Computed values

crystal, case, functional, remark, segregation energy from the film's middle (negative if favorable) [eV per Ce]
a free-standing (101) film of 6 cation layers cut from tetragonal (P42/nmc) HfO2, "indexed on a 3.6 × 3.6 × 5.2 Å cell, bare, doped with 1 Ce for Hf per 45 Å² cell, dopants in the outermost cation layer", one-shot HSE06 on r²SCAN+rVV10 orbitals and geometries, the same calculation in r2SCAN+rVV10 missed its lab check; the doped film is only metastable, -1.078